silicon migration pathway O–Si(IV)–O at the interface of SiO2 with (001)-oriented silicon (model B, around site 1, 123° and 150° Si–O–Si angles) under an applied strain of -3.0% / HSE06 / ΔEf referenced to the same atom in the Si crystal: 4.51 eV / energy change ΔE of the diffusion jump: -0.837 eV / diffusion barrier: 0.455 eV